compound & space group & functional & result \\
\hline
orthorhombic VIr & - & HSE & theoretical bandgap 0.00 eV \\
LiCa2CuO4 & P4/mmm & SevenNet-l3i5 (machine-learned potential) & enthalpy of formation -2.03 eV per atom \\